DFT results

compound  space group  system  theory  remark  result
monoclinic ordered Na₀.₅Li₀.₅AsSe₂  Cm  -2% uniaxial strain along [010]  PET-OMAD-S (machine-learned potential)  -  strain energy 2.544 meV per atom; σ_uniaxial (tensile > 0) -1.826 GPa
tetragonal calcium fluoride  P4₂/mnm  +1.2% biaxial strain in the (001) plane  PW91  -  strain energy 1.603 meV per atom; average in-plane normal stress (+ tensile, − compressive) 1.325 GPa
GdRuNiSi2  I-4m2  +2.25% uniaxial strain along [001]  SevenNet-l3i5 (machine-learned potential)  -  strain energy 3.011 meV per atom; σ_uniaxial (tensile > 0) 2.633 GPa
HgZnS2  Cm  +0.75% biaxial strain in the (010) plane  r2SCAN meta-GGA  -  strain energy 0.763 meV per atom; average in-plane normal stress (+ tensile, − compressive) 0.786 GPa
tetragonal HfNbCN  P4/mmm  +0.5% biaxial strain in the (001) plane  SevenNet-0 (machine-learned potential)  -  strain energy 1.169 meV per atom; average in-plane normal stress (+ tensile, − compressive) 3.183 GPa
rhombohedral ordered CdI₁.₅Cl₀.₅  R3̄m  -0.8% biaxial strain in the (0001) plane  vdW-DF-cx  -  strain energy 0.733 meV per atom; average in-plane normal stress (+ tensile, − compressive) -0.456 GPa
Ti2CuAl  P4/mmm  +5.4% shear strain between [001] and [110]  SevenNet-0 (machine-learned potential)  -  strain energy 6.824 meV per atom; σ_shear 2.729 GPa
cubic gallium antimonide  -  +2% biaxial strain in the (001) plane  SevenNet-0 (machine-learned potential)  -  strain energy 3.922 meV per atom; average in-plane normal stress (+ tensile, − compressive) 1.025 GPa
trigonal ordered Cd₀.₅Zn₀.₅S  P3m1  -1% uniaxial strain along [0001]  Stillinger-Weber (force field)  -  strain energy 0.780 meV per atom; σ_uniaxial (tensile > 0) -1.116 GPa
tetragonal barium titanate  P4mm  +0.8% biaxial strain in the (100) plane  r²SCAN+D3(BJ)  -  strain energy 1.199 meV per atom; average in-plane normal stress (+ tensile, − compressive) 1.852 GPa
monoclinic ordered Sn₀.₅Si₂.₅Ge₂C  Pm  -1.5% biaxial strain in the (001) plane  DFT (PBEsol)  doubtful  strain energy 4.816 meV per atom
rock-salt YN  Fm-3m  -0.8% uniaxial strain along [110]  DFT (PBE)  -  strain energy 0.975 meV per atom; σ_uniaxial (tensile > 0) -2.406 GPa
Ta2WCN2  Amm2  +1.6% biaxial strain in the (100) plane  PET-MAD-S 1.6 (machine-learned potential)  -  strain energy 10.55 meV per atom; average in-plane normal stress (+ tensile, − compressive) 9.612 GPa
hexagonal SrNi₂Ag₃  P6/mmm  +1% biaxial strain in the (0001) plane, other dimensions held  MACE-MPA-0 (machine-learned potential)  -  strain energy 1.647 meV per atom; average in-plane normal stress (+ tensile, − compressive) 1.325 GPa
Ba4P2FCl  C2/m  +1% biaxial strain in the (010) plane, other dimensions held  PBE+D4  -  strain energy 1.304 meV per atom; average in-plane normal stress (+ tensile, − compressive) 0.614 GPa
InGaN2  P-4m2  +4.5% uniaxial strain along [001]  SevenNet-l3i5 (machine-learned potential)  -  strain energy 9.690 meV per atom; σ_uniaxial (tensile > 0) 5.306 GPa